First-principles data

Compound, Symmetry, Case, Functional, Remark, Result
low quartz (SiO2), -, "carbon on the silicon site neighboring a copper interstitial defect, charge +1, atom: O with 1 C at 1.45 Å, 1 Si at 1.68 Å and 1 Cu at 2.06 Å, 1.4 Å from the defect", r2SCAN ΔSCF, such values missed their lab check, core-level O 1s binding-energy shift (relative to the perfect crystal) 1.61 eV; initial-state part of the O 1s shift (relative to the perfect crystal) 2.10 eV; final-state (screening) part of the O 1s shift (relative to the perfect crystal) -0.49 eV
hydroxylated α-Al2O3(0001) surface with 15.3 bridging OH groups per nm², -, "O atom (in a molecule with no bond to the surface; bonded to H and C; donating an H bond to O) of intact adsorbed HCOOH, surface coverage 0.73 nm⁻²", r2SCAN ΔSCF on r2SCAN+rVV10 geometries, not checked against measurements, core-level O 1s binding-energy shift (relative to O bonded to H and C in gaseous HCOOH) -2.96 eV; initial-state part of the O 1s shift (relative to O bonded to H and C in gaseous HCOOH) -1.41 eV; final-state (screening) part of the O 1s shift (relative to O bonded to H and C in gaseous HCOOH) -1.55 eV
amorphous InGaZnO4, -, "O atom (neighbours Ga at 1.84 Å (which has 4 O), In at 2.17 Å (6 O), In at 2.22 Å (6 O), In at 2.59 Å (6 O); 3.96 Å from the defect) at an O vacancy holding one H (charge +1; as H on metal; the missing O was bonded to 2 Ga and 1 Zn; nearest metals Zn at 2.2 Å, Ga at 2.2 Å, Ga at 2.4 Å, Zn at 2.8 Å and Ga at 3.2 Å)", r2SCAN ΔSCF, "not checked against measurements; a learned potential made the glass; without the cell's charged background, about 0.2 eV higher per unit of positive charge", core-level O 1s binding-energy shift (relative to its element's mean in the defect-free film) -0.10 eV
ZrHfO4, Pc, "polar orthorhombic phase, Hf and Zr in alternate (001) planes, atom: O with 2 Hf at 2.12 to 2.24 Å and 2 Zr at 2.15 to 2.26 Å", r2SCAN ΔSCF, such values missed their lab check, core-level O 1s binding-energy shift (relative to the mean over O's sites in the perfect crystal) 0.21 eV